OFR2 run on Ca4SbS2Cl (I4/mmm) (remark: doubtful) finished: average electron effective mass = 0.42 m_0
PBEsol run on VF3 (Pm-3m) finished: elastic Debye temperature θ_D = 546.6 K
LDA run on TiAu₆Zn (#123) finished: net spin moment = 0.00 Bohr magnetons per atom
MACE-MPA-0+D3(BJ) (machine-learned potential) run on Mg5SSeTe3 (R3m), +2.4% uniaxial strain along [1-100] finished: V/N = 29.6 Å3/atom
HSE06 run on SrPtF₆ (#225), +1.5% biaxial strain parallel to (001) finished: V/N = 21.0 Å3/atom
r²SCAN run on LaMnTiSn₂ (#119) (remark: doubtful) finished: elastic constant C13 = 52.61 GPa, elastic constant C33 = 119.4 GPa, elastic constant C44 = 31.62 GPa, maximum site-projected spin moment = 3.997 μ_B, orbital part of the moment on the most strongly magnetic element = 0.015 μ_B, Poisson's ratio ν_H in the Hill approximation = 0.307
PBEsol run on NbPd (#129) (remark: without LO-TO splitting) finished: highest Γ-point phonon frequency = 234 cm-1
PBEsol run on SbSO (#139), pressure: 4 GPa finished: mean density of states in a window of roughly ±0.2 eV centred on E_F = 0.106 states/eV per atom